Computed values

Crystal & Space group & Method & Bulk modulus [GPa] \\
\hline
SnGeSeS & Pm, #6 & r²SCAN+rVV10 & 31 \\
Cd6Te4SSe & Cm, #8 & PET-OMat-S (machine-learned potential) & 38 \\